First-principles data

1. rutile titanium dioxide, Ga_Ti–Va_O complex, charge +2, spin 1/2, about C1 symmetry, nucleus: Ti with 6 O at 1.87 to 2.14 Å, 2.14 Å from the atom with the most spin: hybrid DFT (HSE06) A_iso(⁴⁷Ti) 2.96 MHz, A_dip(⁴⁷Ti) (A∥ = A_iso + 2A_dip) -0.15 MHz, ⁴⁷Ti quadrupolar coupling constant -22.8 MHz, quadrupolar asymmetry parameter ηQ 0.50, atomic spin population (Voronoi partitioning) -0.019 electrons, atomic s spin population ρs (PAW sphere) -0.001 electrons
2. tetragonal strontium titanate in #140, Hg_Ti defect, charge -1, spin 1/2, about C1 symmetry, nucleus: Ti with 6 O at 1.86 to 2.03 Å, 3.95 Å from the atom with the most spin: r2SCAN on HSE06 geometries (remark: this charge is never the stable one; some of the distortion may be the host's own; in a test radical the isotropic part was over 25% off the all-electron value) A_iso(⁴⁷Ti) -9.29 MHz, A_dip(⁴⁷Ti) (A∥ = A_iso + 2A_dip) -1.64 MHz